DFT results

1. Mg2 O5 Zn3 (Imm2), biaxially strained by +1% in the (010) plane: DFT-PBEsol lattice parameter along the a axis 3.265 Å, unit-cell parameter b 15.94 Å, lattice parameter c 4.606 Å, theoretical density 4.498 g cm⁻³, ⟨dNN⟩ 1.978 Å, shortest Zn nearest-neighbour distance 1.975 Å
2. K1 O6 Pb2 Sc1 (Amm2): DFT-r2SCAN lattice parameter along the a axis 8.438 Å, unit-cell parameter b 5.890 Å, lattice parameter c 6.150 Å, theoretical density 6.459 g cm⁻³, ⟨dNN⟩ 2.169 Å